DFT results

[PET-OMat-S (machine-learned potential)] Ru4Rh2CoNiAl8 (Cmmm): volume per atom = 13.2 Å³ per atom
[SevenNet-0+D3(BJ) (machine-learned potential)] α-cristobalite SiO2 (P4_32_12, tetragonal), neutral vacancy on the O sublattice, Si-rich limit, 24-atom supercell: formation energy E_f = 1.10 eV
[DFT-PBEsol] thortveitite (Sc2Si2O7) (C2/m, monoclinic), neutral Sc on the Si site, supercell size: 33 atoms: average outward breathing displacement of the defect's nearest neighbours = 0.241 angstrom, maximum change in position of a host atom = 0.391 angstrom
[PBE+D3] AlInO3 (R3m, rhombohedral): average electron effective mass = 0.27 m₀
[DFT-PBEsol] CoFe4, (100) surface slab, approx. thickness: 11 Å, orientation: {211} (parent cubic basis), substitution: Mn for outermost Fe: theoretical band gap = 0.00 eV
[PBE+D3(BJ)] VOF (Pmmn, orthorhombic): volume per atom = 11.2 Å³ per atom
[DFT-PBE] Ni3Fe (Cmmm): N(E) within ~0.4 eV of EF = 1.035 states/eV per atom, spin polarization near the Fermi level = -66.93 %, highest spin moment of any atom = 2.846 Bohr magnetons; vs experiment: Fe0.25Ni0.75 (Pm-3m): ordered moment = 3.1 μB (single crystal, for Fe, 300 K, atomically ordered, neutron scattering)
[DFT-PBEsol] HfO2 (P4_2/nmc, tetragonal), Hf-site Ta, site fraction 1/8: lattice parameter along the a axis = 3.554 angstrom, cell parameter along the c axis = 5.101 angstrom, mean distance between the dopant and its 4 nearest neighbours = 2.009 angstrom, relative change in mean atomic volume = -0.447 %
[optB88-vdW] Ti3CrN4 (C2/m), (010) surface, 4.4 Å film: work function Φ = 3.59 eV
[HSE03] GaInSb2 (P3m1, trigonal), (11-20) face, film 4.5 angstroms in thickness: electron affinity (EA) = 3.60 eV
[GFN1-xTB (tight binding)] Sn3Si2Ge (I-4m2, tetragonal): volume per atom = 27.7 Å³ per atom
[DFT-r2SCAN] GaP (C2/m, monoclinic): lattice parameter along the a axis = 6.652 angstrom, unit cell dimension b = 3.841 angstrom, cell parameter along the c axis = 6.744 angstrom, density ρ = 4.110 g/cm3, average nearest-neighbor distance ⟨dNN⟩ = 2.288 angstrom, average distance between P and its 4 nearest neighbours = 2.333 angstrom; vs experiment: GaP (zincblende, F-43m): density = 4.13 g/cm³ (300 K)
[DFT-PBEsol] Co3FeMn4V4Ti4 (I4mm, tetragonal): magnetic moment per atom = 0.10 μ_B/atom
[DFT (LDA)] ZrS (P6_3/mmc, hexagonal): N(E) within ~0.2 eV of EF = 0.419 states/eV per atom, mean magnitude of the group velocity on the Fermi surface = 3.722 10⁵ m/s
[DFT-PBE] Ta4N5 (I4/m, tetragonal), (0 0 1) face, film 6.4 angstroms in thickness: work function Φ = 2.82 eV
[PET-OMat-S (machine-learned potential)] L12 In3Sc, (1 1 1) face, film 5.1 angstroms in thickness: surface formation energy = 0.59 J m-2